Calculated properties

At the r²SCAN level, monoclinic PbCoAsO5 (C2/m) shows a maximum local spin moment of 2.880 μB.

At the PBE level, tetragonal lithium manganese arsenate (LiMnAsO4) (I-4) (+0.8% strain applied along the [001] axis) shows a maximum local spin moment of 4.423 μB, an E_strain of 0.048 meV/atom and a uniaxial normal stress (compression negative) of 0.191 GPa.